Computed values

crystal	space group	measured	theory	result
InHf4N3	P63/mmc	-	r²SCAN	density 12.79 g/cm³; energy above competing phases 6 meV/atom; cohesive energy 6.80 eV/atom; states at Fermi level 0.22 per eV per atom
ScCrB4	Cmmm	-	GGA-PBE	density 4.33 g/cm³; energy above competing phases 8 meV/atom; cohesive energy 6.24 eV/atom; states at Fermi level 0.07 per eV per atom
rock-salt BaTe	Fm-3m	density = 5.13 g/cm³ (298 K), cohesive energy = 707 kJ/mol (heats of formation)	r²SCAN+rVV10	density 5.10 g/cm³; energy above competing phases -314 meV/atom; cohesive energy 4.48 eV/atom
RbAsS2	C2/c	-	r²SCAN+rVV10	density 3.06 g/cm³; energy above competing phases 42 meV/atom; cohesive energy 3.25 eV/atom
rock-salt germanium telluride	-	density = 6.14 g/cm³ (halite); GeTe (R3m): cohesive energy = 589 kJ/mol (heats of formation)	r²SCAN	density 6.23 g/cm³; cohesive energy 3.07 eV/atom
ThSb2O2(BO3)2	R-3m	-	r²SCAN+rVV10	density 6.74 g/cm³; cohesive energy 6.04 eV/atom
CsYZnTe3	Cmcm	density = 5.229 g/cm³ (orthorhombic, 153 K, X-ray density)	r²SCAN+rVV10	density 5.21 g/cm³; energy above competing phases -20 meV/atom; cohesive energy 3.70 eV/atom
Ni2SiS3	Imm2	-	GGA-PBEsol	density 4.26 g/cm³; states at Fermi level 0.68 per eV per atom
KTlCl	Cmcm	-	r²SCAN+rVV10	density 4.95 g/cm³; cohesive energy 2.96 eV/atom; states at Fermi level 0.215 per eV per atom
KEuSnF6	P-6	-	r²SCAN+rVV10	density 5.54 g/cm³; cohesive energy 4.63 eV/atom; states at Fermi level 0.49 per eV per atom
Na2(NO3)I	R32	-	r²SCAN	density 2.88 g/cm³; energy above competing phases 28 meV/atom; cohesive energy 3.49 eV/atom
SmCoGe2	Cmcm	-	r²SCAN	density 8.16 g/cm³; energy above competing phases -16 meV/atom; states at Fermi level 0.45 per eV per atom
Ti3Se4S2	P-3m1	-	GGA-PBEsol	density 4.86 g/cm³; states at Fermi level 0.30 per eV per atom
Li3Cu4CoO8	C2/m	-	r²SCAN	density 5.37 g/cm³; energy above competing phases 42 meV/atom; cohesive energy 4.21 eV/atom; states at Fermi level 0.26 per eV per atom
EuCo6Ni6B6	R-3m	-	r²SCAN	density 8.16 g/cm³; energy above competing phases 15 meV/atom; cohesive energy 5.31 eV/atom; states at Fermi level 0.78 per eV per atom
CaCu3Zn2	Amm2	-	r²SCAN	density 6.41 g/cm³; energy above competing phases 6 meV/atom; cohesive energy 2.98 eV/atom; states at Fermi level 0.38 per eV per atom